Computed values

## Y2PdAu3Ga4 in P-4m2
optB88-vdW+SOC results
DOS within ~0.2 eV of EF: 0.485 states/eV per atom

## Pt8Sn in I4/mmm, biaxially strained by +1.6% in the (110) plane
DFT (r2SCAN) results
DOS within ~0.2 eV of EF: 0.977 states/eV per atom
energy difference ΔE with respect to the unstrained lattice: 4.850 meV per atom
half-trace of the in-plane stress tensor (compression negative): 2.765 GPa

## TaCo in Pm-3m
MS2 results
remark: not the ground state
DOS within ~0.2 eV of EF: 0.370 states/eV per atom
Fermi-surface average of vF: 4.845 10⁵ m/s
spin polarization around the Fermi energy: 28.54 %
largest atomic spin magnetic moment: 1.577 μ_B

## Fe3Co2Ni in P-3m1
AM05 results
DOS within ~0.2 eV of EF: 1.213 states/eV per atom
spin polarization around the Fermi energy: -74.50 %
largest atomic spin magnetic moment: 2.798 μ_B

## CaCdMg4Cu4 in P-1
HSE12s results
DOS within ~0.2 eV of EF: 0.379 states/eV per atom

## TaNbVN3 in P3m1
hybrid DFT (HSE06) results
DOS within ~0.2 eV of EF: 0.028 states/eV per atom

## TaCoAg in Cmcm, -1.6% uniaxial strain along [010]
DFT (PBEsol) results
DOS within ~0.2 eV of EF: 0.670 states/eV per atom
energy difference ΔE with respect to the unstrained lattice: 2.274 meV per atom
stress along the uniaxial loading direction (positive for tension): -2.892 GPa

## In2GaSbAs4 in I-42m, cell parameters taken from In2GaAlAs4
DFT (PBEsol) results
DOS within ~0.2 eV of EF: 0.279 states/eV per atom

## V2Si in I4/mcm
r2SCAN+rVV10 results
DOS within ~0.2 eV of EF: 1.018 states/eV per atom

## silver oxide in R-3m, biaxially strained by +2.4% in the (0001) plane
SOGGA11 results
DOS within ~0.2 eV of EF: 0.670 states/eV per atom
energy difference ΔE with respect to the unstrained lattice: 2.119 meV per atom
half-trace of the in-plane stress tensor (compression negative): 1.383 GPa

## tungsten carbide in P63/mmc, cell parameters taken from WN
MS2 results
DOS within ~0.2 eV of EF: 0.276 states/eV per atom

## WC-type ruthenium monoboride
HSE12s results
DOS within ~0.2 eV of EF: 0.198 states/eV per atom
Fermi-surface average of vF: 9.227 10⁵ m/s

## HfV3C3Si in R3m
r2SCAN+SOC results
DOS within ~0.2 eV of EF: 0.634 states/eV per atom

## TiIrSi in P-62m
hybrid DFT (HSE06) results
DOS within ~0.2 eV of EF: 0.360 states/eV per atom

## C15 ZrMn2 in Fd-3m
DFT (PBEsol) results
DOS within ~0.2 eV of EF: 1.094 states/eV per atom
spin polarization around the Fermi energy: 36.40 %

## nickel carbide in P6322
r2SCAN+rVV10 results
DOS within ~0.2 eV of EF: 0.615 states/eV per atom

## Sc3Fe2RuSi3 in Amm2, biaxially strained by -3.6% in the (001) plane
OFR2 results
DOS within ~0.2 eV of EF: 0.362 states/eV per atom
spin polarization around the Fermi energy: 23.56 %
largest atomic spin magnetic moment: 0.367 μ_B

## Ti5Si in R32, 2.5 GPa
DFT (r2SCAN) results
DOS within ~0.2 eV of EF: 0.787 states/eV per atom

## MgAu2Ga in Fm-3m
PBEsol+SOC results
DOS within ~0.2 eV of EF: 0.291 states/eV per atom
Fermi-surface average of vF: 10.60 10⁵ m/s

## Ga2S2Te in R-3m, biaxially strained by -3% in the (0001) plane
DFT (LDA) results
DOS within ~0.2 eV of EF: 0.261 states/eV per atom
energy difference ΔE with respect to the unstrained lattice: 19.39 meV per atom
half-trace of the in-plane stress tensor (compression negative): -4.931 GPa

## Ca2IrGaO6 in C2/m, biaxially strained by +0.75% in the (010) plane
DFT (r2SCAN) results
DOS within ~0.2 eV of EF: 0.382 states/eV per atom
spin polarization around the Fermi energy: -97.81 %
largest atomic spin magnetic moment: 1.114 μ_B
energy difference ΔE with respect to the unstrained lattice: 1.192 meV per atom
half-trace of the in-plane stress tensor (compression negative): 2.394 GPa

## Pt3Ag2Cu2 in C2/m
DFT (PBEsol) results
DOS within ~0.2 eV of EF: 0.505 states/eV per atom
GH: 52.24 GPa
Hill Young's modulus EH: 143.9 GPa
νH: 0.377
polycrystalline P-wave velocity: 4.169 km/s
vt (polycrystal): 1.852 km/s

## ScTi2N3 in P-3m1, on the lattice of ScHf2N3
hybrid DFT (HSE06) results
DOS within ~0.2 eV of EF: 0.267 states/eV per atom

## TaNbAs2 in P3m1
AM05 results
DOS within ~0.2 eV of EF: 1.278 states/eV per atom